Computed values

When gaseous SiCl2(OSiH3) (name: dichloro(siloxo)silicon) is calculated with binary-encounter-Bethe (BEB) theory on Hartree-Fock orbitals with an ωB97M-V threshold (remark: not checked against measurements), the total electron impact ionisation cross-section at 70 eV is 13.7 Å², the total electron impact ionisation cross-section at 100 eV is 13.2 Å², the total electron impact ionisation cross-section at 200 eV is 10.3 Å², the total electron impact ionisation cross-section at 500 eV is 5.95 Å² and the total electron impact ionisation cross-section at 1000 eV is 3.58 Å².

When gaseous BCl2(NMe2) (name: dichloro(dimethylamino)borane) is calculated with binary-encounter-Bethe (BEB) theory on Hartree-Fock orbitals with an ωB97M-V threshold (remark: not checked against measurements), the total electron impact ionisation cross-section at 70 eV is 14.9 Å², the total electron impact ionisation cross-section at 100 eV is 14.6 Å², the total electron impact ionisation cross-section at 200 eV is 11.5 Å², the total electron impact ionisation cross-section at 500 eV is 6.72 Å² and the total electron impact ionisation cross-section at 1000 eV is 4.06 Å².